[rev-vdW-DF2] Al(CH₃)₃ on Ru(0001) with 5.9 preadsorbed Cl atoms per nm², surface cell area 1.02 nm²: shortest Al-Ru distance (adsorbate Al, surface Ru) = 2.55 Å, shortest C-Ru distance (adsorbate C, surface Ru) = 2.29 Å, length of the longest Al-C bond within the adsorbed species = 2.13 Å
[HSE06 hybrid DFT] an N dangling bond (backed by three Ga) with added Cl near the interface of Si3N4 on the polar faces of Al0.25Ga0.75N, 1.0 Å into the Al0.25Ga0.75N from interface 2, the N face, (000-1), of Al0.25Ga0.75N against Si3N4 (remark: one site in one model; the passivant also bonds to other atoms): M_tot (spin) for charge state +2 = 0.00 μ_B, shortest interatomic distance from the Cl atom to a bonded neighbour, N, charge state +2 = 1.651 Å, IAO charge of the Cl atom, charge state +2 = 0.89 e
[DD-PBE0] amorphous indium gallium magnesium oxide (In:Ga:Mg = 1:1:1 in atomic ratio) with interstitial hydrogen, 154-atom cell, configuration 3, Fermi energy at the conduction band edge, ½H₂ reference (remark: a learned potential made the glass; the activation energy is too high, to judge by measurements on In-Ga-Zn oxides): formation plus migration energy for long-range diffusion, from the lowest-energy site, charge state +1 = 1.35 eV
[transition-state theory on PBEsol with r²SCAN+rVV10's prefactor] a single Bi adatom at a close-packed step of Au(100) (remark: the same calculation in r2SCAN+rVV10 missed its lab check on barriers): rate constant k(25 °C) per path for hops along the step's lower edge = 210000 s⁻¹, rate constant k(100 °C) per path for hops along the step's lower edge = 5.2e+06 s⁻¹, rate constant k(250 °C) per path for hops along the step's lower edge = 2e+08 s⁻¹, rate constant k(400 °C) per path for hops along the step's lower edge = 1.6e+09 s⁻¹
[rev-vdW-DF2] the reaction Si2H6* → 2 SiH3* on Si-terminated CoSi2(111) precovered with 2.7 (Cp) per nm², 1.49 nm² cell (remark: not checked against measurements; the search may have missed a lower arrangement of the layer): reaction energy with each species adsorbed separately = -0.87 eV
[r2SCAN meta-GGA] ZrSi₂ (Cmcm, no. 63), substitutional lanthanum on the zirconium site: Bader charge on La = 1.14 e, La magnetic moment = 0 μ_B, defect relaxation volume = 17.2 Å3, d_min(La-Si) = 2.82 Å, d_min(La-Zr) = 3.66 Å
[rev-vdW-DF2//r²SCAN+rVV10] amorphous Si2N2O with 1.7 NH2, 3.4 OH and 3.4 NH per nm², etch step (*NH)2(*O)SiF + HF(g) → (*NH)2SiF2 + *OH (HF breaking the Si-O back bond, with a neighbouring group of the surface as the proton's relay), at the Si that starts bonded to F at 1.59, O at 1.64, N at 1.69 and N at 1.71 Å, whose 1.64 Å bond breaks, 1.18 nm² cell (remark: not checked against measurements; its edge-sharing tetrahedra may be unusually reactive; one patch of a glass that a learned potential made; one site of one small amorphous model; the surface is metastable, as it has a lower form): reaction energy ΔEr (product relative to isolated reactants) = -0.63 eV
[DFT (PBEsol)] a-SiO₂ surface at a coverage of 4.1 OH/nm², band of the antisymmetric C-H stretch of CH2 bonded to two C (mixed with the antisymmetric C-H stretch of CH2 bonded to C and Si; antisymmetric C-H stretch of CH3 bonded to C; one mode per cell) at the reacting site after the step O-H* + O-Si(nPr)Cl2* → (O)2Si(nPr)Cl* + HCl (earlier: Si(nPr)Cl3 binds at O-H and loses Cl as HCl), cell area 1.5 nm² (remark: such values missed their lab check in r2SCAN+rVV10; one small patch, and a learned potential made the glass; the product may have lower forms): harmonic frequency = 2995 cm⁻¹